Calculated properties

* AuAgCs$_2$Cl$_4$F$_2$ (#69): OFR2 (remark: doubtful: it includes the strain energy of another functional's geometry) formation energy referenced to the I4/mmm phases of Cs$_2$AgAuF$_6$ and Cs$_2$AgAuCl$_6$ 24.17 meV per atom
* Cs2AgAuCl2F4 (Fmmm): HSE06 (remark: doubtful: the cell and its end members may not have kept one structure) formation energy referenced to the I4/mmm phases of Cs$_2$AgAuF$_6$ and Cs$_2$AgAuCl$_6$ 43.03 meV per atom